Calculated properties

r²SCAN+rVV10 predicts that Au1 Li2 Pt1 in Fm-3m has a net magnetic moment of 0.0 μB/atom.

HSE06 gives Cr1 S1 in Cccm a calculated band gap of 2.4 eV.

r2SCAN gives Cr2 Mn3 O8 in C2/m a net magnetic moment of 0.8 μB/atom.

PBE gives Ir1 Mo1 Si1 in Pnma a density of 12.21 g/cm³, an energy above competing phases of -17 meV/atom, a cohesive energy of 6.59 eV/atom and a states at Fermi level of 0.74 per eV per atom.

r2SCAN gives Mn1 N5 Ta4 in Cmcm a net magnetic moment of 0.0 μB/atom.

r2SCAN gives Cl2 Cu2 O1 in Fddd a lead of the best altermagnetic order over the best other of -1.5 meV per magnetic atom.

PBE0 gives MgHfF6 in Fm-3m a calculated band gap of 10.5 eV.

Experimentally, Cl3 Er1 (C2/m) has a density of 3.77 g/cm³. r2SCAN gives Cl3 Er1 in P63/m a density of 4.47 g/cm³ and an energy above competing phases of 46 meV/atom.